The neutral H interstitial (H_i) in CsNa2Bi in R-3m (32-atom cell, from the pure elements) was studied in r²SCAN+rVV10 (remark: doubtful: it includes the strain energy of another functional's geometry), where its formation energy equals 0.81 eV.
A neutral O-site vacancy (V_O) in Zr6AlO in R-3 (32-atom cell, from the pure elements) was studied in r²SCAN, where its formation energy equals 5.91 eV.
A neutral Ru-site vacancy (V_Ru) in Sc3Ru2IrAl3 in P-62m (27-atom cell, from the pure elements) was studied in r²SCAN, where its formation energy equals 1.16 eV.
A neutral Pt vacancy in Ti3Pt4Si4 in C2/m (33-atom cell, from the pure elements) was studied in PET-OMAD-S (machine-learned potential), where its formation energy equals 1.95 eV.
Within PBEsol, a neutral Ir-site vacancy (V_Ir) (next to 2 Mg and 10 Zn) in Mg2Ir3Zn6 in C2/m (33-atom cell, from the pure elements) is found to have a formation energy of 1.25 eV.
Within HSE06, a neutral La vacancy (next to 3 As, 1 Bi and 2 Sb) in La4As2SbBi in P2/m (32-atom cell, from the pure elements) (remark: doubtful: it includes the strain energy of another functional's geometry) is found to have a formation energy of 5.77 eV.
Within PET-MAD-S 1.6 (machine-learned potential), a neutral Rh interstitial in Ca2RhPd3Ge4 in P-4m2 (40-atom cell, from the pure elements) is found to have a formation energy of 1.09 eV.
Within HSE06, a neutral Co-site vacancy (V_Co) (site 2 of 3) in Mn6Co5Pt in Immm (24-atom cell, from the pure elements) (remark: doubtful: it includes the strain energy of another functional's geometry) is found to have a formation energy of 0.97 eV.
A neutral K self-interstitial (K_i) in KAs4O6Br in P6/mmm (36-atom cell, from the pure elements) was studied in r²SCAN, where its formation energy equals 1.32 eV.
Within PBEsol, a neutral F self-interstitial (F_i) in Sc2InF7 in Cmmm (30-atom cell, from the pure elements) is found to have a formation energy of -1.83 eV.
Within LDA, a neutral La-site vacancy (V_La) (next to 4 Ge and 2 I) in La6Ge3I5 in P-1 (28-atom cell, from the pure elements) (remark: doubtful: it includes the strain energy of another functional's geometry) is found to have a formation energy of 4.87 eV.
Within MACE-MPA-0+D3(BJ) (machine-learned potential), a neutral Ni vacancy in LiZrNiIn in F-43m (32-atom cell, from the pure elements) is found to have a formation energy of 2.21 eV.
A neutral La-site vacancy (V_La) in La2Rh3Ge in R-3m (24-atom cell, from the pure elements) was studied in PET-OMat-S (machine-learned potential), where its formation energy equals 1.43 eV.
Within SevenNet-l3i5 (machine-learned potential), neutral Al on the Ag site (Al_Ag) in NiAgCu4Al2 in R3m (32-atom cell, from the pure elements) is found to have a formation energy of -0.83 eV.
A neutral Rh-site vacancy (V_Rh) in SrRhGeSi2 in I4mm (25-atom cell, from the pure elements) was studied in r²SCAN, where its formation energy equals 3.15 eV.
Within PBEsol, neutral Se on the Pb site (Se_Pb) (site 4 of 4) in Pb7S4Se3 in C2/m (42-atom cell, from the pure elements) is found to have a formation energy of 2.32 eV.
A neutral B-site vacancy (V_B) (site 1 of 2) in Cd3B2O6 in P-1 (44-atom cell, from the pure elements) was studied in HSE06, where its formation energy equals 9.20 eV.
Within r²SCAN, neutral P on the Ga site (P_Ga) (site 2 of 4) in Ga4NP3 in P3m1 (32-atom cell, from the pure elements) is found to have a formation energy of 1.76 eV.
Within r²SCAN, a neutral Al self-interstitial (Al_i) in Al4As3Sb in P3m1 (64-atom cell, from the pure elements) is found to have a formation energy of 3.08 eV.
Within rev-vdW-DF2, neutral Ga on the In site (Ga_In) in InGaS2 in P63mc (32-atom cell, from the pure elements) is found to have a formation energy of -0.38 eV.
Within HSE06, a neutral Zn-on-Cd antisite in CdZn2SSe2 in I-4m2 (30-atom cell, from the pure elements) (remark: doubtful: it includes the strain energy of another functional's geometry) is found to have a formation energy of -0.31 eV.
A neutral Te vacancy in Pd4Ag3Te in I4/mmm (32-atom cell, from the pure elements) was studied in HSE06 (remark: doubtful: it includes the strain energy of another functional's geometry), where its formation energy equals 2.09 eV.
A neutral Pt interstitial in HfTiPtS6 in P3m1 (36-atom cell, from the pure elements) was studied in LDA (remark: doubtful: it includes the strain energy of another functional's geometry), where its formation energy equals 0.00 eV.
The neutral O interstitial (O_i) in Pd6AgSb in P4/mmm (32-atom cell, from the pure elements) was studied in HSE06 (remark: doubtful: it includes the strain energy of another functional's geometry), where its formation energy equals 0.98 eV.
Within r²SCAN, a neutral Ba-site vacancy (V_Ba) in Ba2Pt6GaGe in R-3m (30-atom cell, from the pure elements) is found to have a formation energy of 4.17 eV.
A neutral Fe interstitial in Sr2Fe2OSe2F2 in I4/mmm (36-atom cell, from the pure elements) was studied in r²SCAN (remark: doubtful: the reference from which the result counts may be unsound), where its formation energy equals 2.80 eV.
A neutral S-on-Se antisite in Ga2SSe2 in I41md (50-atom cell, from the pure elements) was studied in PBEsol, where its formation energy equals -0.25 eV.
A neutral Zn interstitial in ZnNi2Se4 in I41/amd (28-atom cell, from the pure elements) was studied in PBEsol (remark: doubtful: a label or description may not fit the structure that was computed), where its formation energy equals 0.17 eV.
The neutral B interstitial (B_i) in Ca4Cu in P-1 (30-atom cell, Cu-rich) was studied in HSE06 (remark: doubtful: it includes the strain energy of another functional's geometry), where its formation energy equals 1.20 eV.
Within HSE06, a neutral Ge-site vacancy (V_Ge) (next to 1 Si and 3 Sn) in Sn4SiGe3 in Pm (32-atom cell, from the pure elements) (remark: doubtful: it includes the strain energy of another functional's geometry) is found to have a formation energy of 1.19 eV.
A neutral In-site vacancy (V_In) (site 2 of 4) in CaSc2In9 in P4/mmm (24-atom cell, from the pure elements) was studied in r²SCAN+D3(BJ)-ATM (remark: doubtful), where its formation energy equals 0.93 eV.
Within vdW-DF-cx, neutral Ge on the Cu site (Ge_Cu) in CaCoCuGe2 in I-4m2 (25-atom cell, from the pure elements) (remark: doubtful: it includes the strain energy of another functional's geometry) is found to have a formation energy of 0.79 eV.